Calculated properties

Compound	Symmetry	Case	Functional	Formation energy [eV/atom]	experimental value
monoclinic Bi	C2/c, #15	-	r2SCAN+rVV10	0.08	-
Na2CuZr2S5	R3m	-	r2SCAN+rVV10	-1.46	-
orthorhombic VZn$_2$O$_4$	Imma, #74	-	r2SCAN+U	-2.02	-
rhombohedral GeSb$_2$Te$_4$	R3m, #160	-	r2SCAN+rVV10	-0.10	GeSb2Te4 (layered tetradymite-like, R-3m): formation enthalpy -79.14 kJ/mol (298 K, silver-saturated, extrapolated from 455-505 K, EMF of galvanic cells)
Ti2AuH2	I4/mmm	-	r²SCAN	-0.48	-
cubic HgTa	Pm$\bar{3}$m, #221	no spin	r²SCAN	0.62	-
orthorhombic GeTe	Pnma, #62	-	r2SCAN+D4	-0.02	GeTe (R3m): formation enthalpy -7.8 kcal/mol (298 K)
hexagonal BiSc	P6$_3$/mmc, #194	no spin	r²SCAN	-0.85	-
tetragonal AuTlTe$_2$	P4/mbm, #127	-	r2SCAN+rVV10	-0.17	-
triclinic CrCaCl$_4$	P$\bar{1}$, #2	-	r2SCAN+rVV10	-2.09	-
monoclinic IrFeCa$_2$O$_6$	C2/m, #12	-	r²SCAN	-2.07	-
monoclinic MnSr$_4$O$_5$	C2/m, #12	-	r2SCAN+U	-2.78	-
orthorhombic Fe$_2$O$_5$C	Amm2, #38	-	PBE	-1.20	-
TiNF	P4/nmm	-	r2SCAN+rVV10	-2.54	-
NaAlO2	Pna21	-	r2SCANh	-2.83	formation enthalpy -1137.3 kJ/mol (298 K)
rhombohedral VTaMg$_2$O$_6$	R3, #146	-	PBE	-2.64	-
tetragonal CaRbAs	P4/nmm, #129	-	r2SCANh	-1.06	-
trigonal V$_2$Cd$_2$BaO$_8$	P$\bar{3}$, #147	-	r²SCAN	-2.36	-
rhombohedral MgGdN$_2$	R$\bar{3}$m, #166	-	PBE	-0.81	-
CuBS2	R-3m	-	r2SCANh	0.27	-
tetragonal IrMn$_2$	I4/mmm, #139	-	r²SCAN	-0.39	-
Li3In3Sn2Si	Cc	-	r²SCAN	-0.26	-
rhombohedral SnLi	R$\bar{3}$, #148	-	r²SCAN	-0.31	SnLi (ζ): formation enthalpy -0.364 eV/atom
TiRh3H	Pm-3m	-	r²SCAN	-0.57	-